DFT results

## C3H6CrN2O6 (P21/m)
HSE06 results
calculated minimum direct band gap: 2.876 eV

## Fe$_{4}$Pt$_{3}$Ni (I4/mmm)
PBEsol results
theoretical density: 14.06 g cm⁻³
average nearest-neighbor distance: 2.599 Å
lattice parameter along the a axis: 3.732 Å
unit-cell parameter c: 14.71 Å
average Pt-site bond length (12 nearest neighbors): 2.634 Å

## MgNiC$_{2}$ (P4/nmm)
PBEsol results
bulk modulus K: 152 GPa

## Ag$_{2}$InSbSe$_{4}$ (F222)
r2SCAN results
lattice parameter along the a axis: 7.998 Å
lattice parameter b: 7.999 Å
unit-cell parameter c: 11.55 Å
theoretical density: 6.905 g cm⁻³
average nearest-neighbor distance: 2.815 Å

## SnTiSSe$_{3}$ (Pm)
optB86b-vdW results
ΔE$_{f}$: -0.8 eV/atom

## TeAs$_{2}$ (P$\bar{3}$m1)
SCAN+rVV10 results
ΔE$_{f}$: 0.0 eV/atom

## SrTiH$_{4}$ (R$\bar{3}$m)
HSE06 results
density of states within about 0.2 eV of the Fermi energy: 0.189 states/eV per atom
VRH shear modulus G: 44.05 GPa
Hill-averaged Young's modulus: 110.1 GPa
elastic constant C$_{11}$: 116.5 GPa
elastic constant C$_{12}$: 46.35 GPa
elastic constant C$_{13}$: 40.34 GPa

## niobium disulfide, isolated sheet, -1% in-plane uniaxial strain perpendicular to the shortest lattice vector
PET-OMat-S (machine-learned potential) results
remark: without LO-TO splitting
highest phonon wavenumber at q = 0 (without LO–TO splitting): 385 cm^-1